First-principles data

formula; symmetry; method; atomic volume [A^3/atom]
CuAgBiO4; #2; PBEsol; 12.3
WRuCu2; #123; MACE-MPA-0 (machine-learned potential); 13.5